r²SCAN predicts that AgGaAl4 (P2/c) has an ε″ (interband, 0.5 eV) of 182, an ε″ (interband, 0.75 eV) of 110, an ε″ (interband, 1 eV) of 88, an ε″ (interband, 1.25 eV) of 71, an ε″ (interband, 1.5 eV) of 60 and an ε″ (interband, 2 eV) of 29.